An ordered monolayer of the aminosilane C16H34F3NSi (O-H* + R-SiMe2(NMe2) → O-SiMe2R* + HNMe2, R = 12,12,12-trifluorododecyl) on 4H-SiC(0001), with one OH on each top Si atom (surface density 3.05 molecules per nm², 1 in each cell) was studied in r²SCAN+rVV10 on rev-vdW-DF2 geometries (remark: this kind of calculation missed its lab check; on the hexagonally stacked one of this polytype's two terraces; such changes were mostly too negative; the uncoated slab has two close forms, which differ in work function; the reference surface relaxed to a lower form), where its work function shift ΔΦ on coating (vacuum-level step, excluding band bending) equals 1.16 eV.

interstitial O in amorphous Ga-Zn oxide (Ga:Zn = 1:1) (mean over sites, Fermi level at the conduction band minimum, against ½O2) was studied in r2SCAN meta-GGA (remark: a learned potential made the glass; not checked against measurements, and a related check on crystals missed), where its defect formation energy, q = 0 equals 0.83 eV and its defect formation energy, q = -2 equals -1.58 eV.

Within PBEsol on r²SCAN geometries, an extra Pt atom in amorphous TiSi (relaxed from the largest voids, mean over sites) (remark: not checked against measurements; a learned potential made the glass) is found to have an E$_{sol}$ vs. bulk Pt of -1.23 eV.

Within binary-encounter-Bethe (BEB) theory on G0W0 levels//ωB97X-D3(BJ), gaseous GaClBr (name: bromochlorogallium) (remark: not checked against measurements) is found to have a total electron-impact ionization cross section at 70 eV of 10.7 Å², a total electron-impact ionization cross section at 100 eV of 10.1 Å², a total electron-impact ionization cross section at 200 eV of 7.92 Å², a total electron-impact ionization cross section at 500 eV of 4.75 Å² and a total electron-impact ionization cross section at 1000 eV of 2.95 Å².

amorphous Mo72Si18O10 (melt-quenched, atoms at rest) was studied in PBEsol + Kubo-Greenwood (remark: the same calculation in r2SCAN missed its lab check on glasses; a learned potential made the glass), where its residual resistivity equals 147 uOhm cm.

Within r2SCAN meta-GGA, B replacing Ga adjacent to Mn replacing Ga in GaN (charge -1, C1 symmetry, local vibrational mode: the 7th highest of 7, in a phonon gap) (remark: its lab check passed, but had no case like this) is found to have a harmonic vibrational frequency of 440 cm⁻¹ and an ω$_{harm}$ (defect B: ¹¹B → ¹⁰B) of 444 cm⁻¹.

A Ga atom (bonded to 4 O; 2.28 Å from the defect) at an O vacancy holding one H (charge -1; as H on metal; the missing O was bonded to 3 Ga; nearest metals Ga at 1.5 Å, Ga at 1.5 Å, Ga at 1.8 Å, Ga at 3.3 Å and Ga at 3.5 Å) in a-GaZnO (Ga:Zn = 5:1) was studied in r2SCAN meta-GGA (remark: not checked against measurements; a learned potential made the glass; metals trap two of the electrons; without the cell's charged background, about 0.2 eV higher per unit of positive charge; with the core hole its sign may differ), where its initial-state Ga 1s core-level binding energy shift relative to the Ga average in the defect-free film equals 0.33 eV and its change in the atom's initial-state Ga 1s binding energy on introducing the defect equals -0.06 eV.

Within CCSD(T)//ωB97X-D3(BJ), the gas-phase ion-pair formation e⁻ + PMe2(OSiMe3) → PMe(OSiMe3)⁺ + CH3⁻ + e⁻ (remark: not checked against measurements) is found to have a thermodynamic threshold (T = 0 K) of 9.85 eV.